{"formula": "AuCl", "sg": "I41/amd", "xc": "rev-vdW-DF2", "volume [Å³ per atom]": 25}
{"formula": "SrLaMgTaO6", "sg": "Pc", "xc": "r²SCAN", "volume [Å³ per atom]": 13}
{"formula": "Ag4ZrSe4", "sg": "I-42m", "xc": "r²SCAN", "volume [Å³ per atom]": 26}
{"formula": "LiCoCrO4", "sg": "Imma", "xc": "HSE", "volume [Å³ per atom]": 9}
{"formula": "SrPbTi2O6", "sg": "Amm2", "xc": "r2SCAN+U", "volume [Å³ per atom]": 12}
{"formula": "LaZn3Ga", "sg": "I4mm", "xc": "r²SCAN", "volume [Å³ per atom]": 19}
{"formula": "Sc4SiS2", "sg": "Cmmm", "xc": "r²SCAN", "volume [Å³ per atom]": 20}
{"formula": "AlB", "sg": "R3m", "xc": "r²SCAN", "volume [Å³ per atom]": 11}
{"formula": "Zr4ZnO2", "sg": "Cmcm", "xc": "r²SCAN", "volume [Å³ per atom]": 15}
{"formula": "LiGe3SbTe5", "sg": "R3m", "xc": "r²SCAN", "volume [Å³ per atom]": 28}
{"formula": "Sr3Ni4Zn4", "sg": "Immm", "xc": "r²SCAN", "volume [Å³ per atom]": 19}
{"formula": "SrRuSi", "sg": "P4/nmm", "xc": "r²SCAN", "volume [Å³ per atom]": 25}
{"formula": "La3RuIn", "sg": "Pm-3m", "xc": "r²SCAN", "volume [Å³ per atom]": 32}
{"formula": "Ca3Rh4Ge13", "sg": "Pm-3n", "xc": "r²SCAN", "volume [Å³ per atom]": 18}
{"formula": "NaNi4H8", "sg": "I-4m2", "xc": "r²SCAN", "volume [Å³ per atom]": 8}
{"formula": "neodymium(III) carbodiimide", "sg": "R-3c", "xc": "r²SCAN", "volume [Å³ per atom]": 18}